DFT results

TaW [Pm-3m] / PET-OMat-S (machine-learned potential) / compression modulus 236 GPa
Heusler SnFeRu2 / rev-vdW-DF2 / compression modulus 213 GPa
defect chalcopyrite Ga2CdTe4 / MACE-MPA-0 (machine-learned potential) / compression modulus 27 GPa
Ba8Sb4OH2 [I4/mmm, no. 139] / MACE-MPA-0 (machine-learned potential) / compression modulus 28 GPa
PtMnO3 [R3c, no. 161] / PET-OMat-S (machine-learned potential) / compression modulus 164 GPa
MgP2O6 [P42/mnm, no. 136] / MACE-MPA-0 (machine-learned potential) / compression modulus 230 GPa
InGaSb2 [P3m1, no. 156] / DFT-PBE / compression modulus 40 GPa
TiCu2MgO4 [P-6m2, no. 187] / rigid-ion Morse (force field) / compression modulus 153 GPa
ZnHgS2 [R3m, no. 160] / DFT-PBE / compression modulus 58 GPa
BiInGa2O6 [R3] / SevenNet-l3i5 (machine-learned potential) / compression modulus 148 GPa
Sn2GeGa [Cm, no. 8] / PBE+D3 / compression modulus 54 GPa
Ru [Fm-3m] / DFT-PBEsol / compression modulus 338 GPa [measured: Ru (hcp, P63/mmc): bulk modulus = 320.8 GPa]
NiTi2S2Se2 [Cm] / GFN1-xTB (tight binding) (remark: doubtful: it relaxed to a cell whose proportions differ from the given one's by over 8%) / compression modulus 62 GPa
CaMgAsBr [Pmm2] / DFT-PBE / compression modulus 24 GPa
WMoSr2O8 [I-4, no. 82] / PET-MAD-S 1.6 (machine-learned potential) / compression modulus 75 GPa
Zn2Hg3Cd3Se8 [Cmm2, no. 35] / PET-OMat-S (machine-learned potential) / compression modulus 45 GPa
AuMnS2 [R-3m] / PET-OMat-S (machine-learned potential) / compression modulus 85 GPa
WRb2I6 [Fm-3m, no. 225] / DFT-PBE / compression modulus 9 GPa
Mo3WS8 [P63/mmc, no. 194] / GFN1-xTB (tight binding) (remark: doubtful: it relaxed to a cell whose proportions differ from the given one's by over 8%) / compression modulus 55 GPa
CdTe [P63/mmc, no. 194] / MACE-MPA-0 (machine-learned potential) / compression modulus 50 GPa [measured: CdTe (zincblende, F-43m): bulk modulus = 42.4 GPa]
Pb2CGe [P-4m2, no. 115] / DFT-PBEsol / compression modulus 57 GPa
BiZnCu6 [Pmm2, no. 25] / PET-OMat-S (machine-learned potential) (remark: doubtful: it relaxed to a cell whose proportions differ from the given one's by over 8%) / compression modulus 92 GPa
BiNiLu [F-43m, no. 216], in the LuNiSb lattice / DFT-PBEsol / compression modulus 127 GPa
PbSrSn2O6 [Pmm2] / DFT-PBE / compression modulus 124 GPa